TiSn3S2Se6 [P3m1] by HSE06+D3(BJ) -> calculated widest band gap in the vicinity of the Fermi level 0.749 eV, calculated gap between the highest occupied and lowest unoccupied levels 0.749 eV